DFT results

monoclinic In$_3$Ga$_3$S$_2$Te$_4$ (Cm), Zn atom occupying a Ga lattice site (site 2 of 3), 1/9 substitution | rev-vdW-DF2 (remark: doubtful: it includes the strain energy of another functional's geometry) | ΔE$_{sub}$: 0.61 eV
In3Ga2As3Sb2 (F222), Fe substituting for Ga, 1 in 6 | DFT (PBEsol) (remark: doubtful) | ΔE$_{sub}$: 1.78 eV
B1 tantalum(IV) carbide, Na atom occupying a Ta lattice site, 1/27 substitution | DFT-LDA (remark: doubtful) | ΔE$_{sub}$: 3.31 eV
tetragonal PtIn$_6$ intermetallic (P4/mmm), Co atom occupying a Pt lattice site, 1/4 substitution | MACE-MPA-0 (machine-learned potential) | ΔE$_{sub}$: 1.51 eV
tetragonal MgMnSn intermetallic (P4/nmm), Ca atom occupying a Mg lattice site, 1/8 substitution | SevenNet-0 (machine-learned potential) | ΔE$_{sub}$: -0.56 eV
hexagonal Nb$_3$AsSe$_3$ (P6$_3$/m), Pb atom occupying an As lattice site, 1/4 substitution | PET-OMAD-S (machine-learned potential) | ΔE$_{sub}$: 2.63 eV
tetragonal SrRh$_2$SiGe (I4mm), As atom occupying a Ge lattice site, 1/5 substitution | MACE-MPA-0 (machine-learned potential) | ΔE$_{sub}$: -0.17 eV
Cd3SSeTe (P63mc), O substituting for S, 1 in 6 | MACE-MPA-0 (machine-learned potential) | ΔE$_{sub}$: -0.30 eV
stannite Cu$_2$ZnSiTe$_4$, Be atom occupying a Si lattice site, 1/5 substitution | r2SCAN+rVV10 (remark: doubtful) | ΔE$_{sub}$: -0.45 eV
Ca3V2O8 (C2/m), Sn substituting for V, 1 in 8 | WC (remark: doubtful: it includes the strain energy of another functional's geometry) | ΔE$_{sub}$: 7.48 eV
Rh2PtNi (P4/mmm), Co substituting for Ni, 1 in 8 | DFT (PBEsol) | ΔE$_{sub}$: -0.11 eV
beta-CeZnPO, N atom occupying an O lattice site, 1/8 substitution | GAM (remark: doubtful: it includes the strain energy of another functional's geometry) | ΔE$_{sub}$: 3.83 eV
1T-PdSe2 (P-3m1), Sn substituting for Pd, 1 in 9 | SCAN+rVV10 | ΔE$_{sub}$: 0.31 eV
tetragonal RhPtCu$_6$ intermetallic (P4/mmm), Ni atom occupying a Rh lattice site, 1/4 substitution | r2SCAN meta-GGA | ΔE$_{sub}$: 0.06 eV
TiNi4P2 (P42/mnm), Te substituting for P, 1 in 8 | HSE06 hybrid DFT | ΔE$_{sub}$: 2.24 eV
monoclinic WMo$_3$P$_6$As$_2$ (Cm), Te atom occupying a P lattice site (site 2 of 6), 1/18 substitution | r2SCAN meta-GGA | ΔE$_{sub}$: 2.50 eV